Calculated properties

ordered Ge0.5Si2.5N4 [R-3m, no. 166] / HSE06@PBE / calculated smallest direct gap 3.753 eV
Si5Ge3 [P-43m], at 0.5 GPa / GFN1-xTB (tight binding) / calculated smallest direct gap 0.231 eV
Sb2Se3, freestanding sheet / HSE / calculated smallest direct gap 1.247 eV
cubic KNbO3 / GW (G₀W₀@PBE) / calculated smallest direct gap 3.299 eV
vacancy-ordered double perovskite Rb2SnBr6 [Fm-3m], at 3 GPa / HSE06@PBE / calculated smallest direct gap 1.819 eV
ordered In0.5Al0.5N [Cm, no. 8], under uniaxial strain of +3% in the [100] direction / GGA-PBEsol / calculated smallest direct gap 1.258 eV [experimental value: In0.5Al0.5N (alloy, wurtzite, P63mc): optical gap 2.56 eV (film, sputtered on sapphire, degenerate n-type 10^20-10^21 cm-3, Burstein-Moss shifted)]
antifluorite Li2Se [Fm-3m] / HSE06@PBE / calculated smallest direct gap 4.415 eV
YInN2 [P4/mmm, no. 123], under 3 GPa / rSCAN (remark: doubtful: the gap is so narrow that the bands may be crossed or inverted) / calculated smallest direct gap 0.103 eV
NaLaZr2O6 [Pmma, no. 51], +3.6% (010) biaxial strain / LAK / calculated smallest direct gap 4.175 eV
Ca2TiSnO6 [R3m, no. 160], at the lattice parameters of Pb2TiSnO6 / GGA-PBEsol / calculated smallest direct gap 2.949 eV
RbInS2 [I-42d], at 3 GPa / HSE06@PBE / calculated smallest direct gap 2.837 eV
SiGe [Pmma], +1.8% shear strain between [010] and [100] / GW (G₀W₀@PBE) / calculated smallest direct gap 1.009 eV